compound & symmetry & case & theory & energy of formation [eV per atom] \\
\hline
Cr0.5Mo0.5 & Im-3m & random alloy & r²SCAN & 0.12 \\
La₂NiO₄ & I4/mmm & - & r2SCAN+U & -3.03 \\